{"formula": "Ta", "case": "(110)-cut slab, thickness ≈ 9 Å, Ti substituted for the outermost Ta", "xc": "MS2", "remark": "doubtful", "E_vac − E_F [eV]": 3.91}
{"formula": "CoNiSi2 (001) surface", "sg": "P21", "case": "17.9 Å thick film", "xc": "optB86b-vdW", "computed VBM–CBM gap [eV]": 0.00}